First-principles data

[MACE-MPA-0 (machine-learned potential)] Sr2CaAsPO8 in R3m, rhombohedral: E_f = -2.72 eV per atom
[LAK] Na2SrSnSe4 in I-42m, tetragonal (remark: doubtful: it includes the strain energy of another functional's geometry): E_f = -1.24 eV per atom
[LDA] TiIr2Ni in I-4m2, tetragonal (remark: doubtful: it includes the strain energy of another functional's geometry): E_f = -0.51 eV per atom
[r2SCAN] Pb3BeS4 in P4/mmm, tetragonal: E_f = -0.50 eV per atom
[PBEsol] CuPTe3 in P42/mnm, tetragonal: E_f = 0.11 eV per atom
[HSE06] Y2Ni3 in Cmce, orthorhombic: E_f = -0.38 eV per atom
[LAK] HfFe4Ag in F-43m (remark: doubtful: it includes the strain energy of another functional's geometry): E_f = 0.13 eV per atom
[PET-OMat-S (machine-learned potential)] Y2NiPdGa in Imm2: E_f = -0.72 eV per atom